First-principles data

Compound; Case; Functional; Remark; F–H distance in the transition state, breaking bond [Å]; Magnitude of the TS imaginary frequency with the slab atoms held fixed [cm-1]; Q_ads^TS (Bader, net) [e]; Change in forward activation energy on including zero-point energy [eV]
reaction HF* → F* + H* on Ru/Si-terminated CsCl-type RuSi(110) precovered with 10.3 F per nm²; surface cell area 0.97 nm²; rev-vdW-DF2; "the layer has a lower arrangement that the search missed; the barrier may be too high, as the path starts above the reactants' lowest state; the surface itself rearranges; counts from the reactant's rearranged layer; the top may be too high, as its layer is in a higher form than the reactant's; the search may have missed a lower arrangement of the layer; may include a further rebuilding of the surface; the layer is metastable; a lower path, on which other bonds change too, may exist"; 1.34; 1025; -0.34; -0.16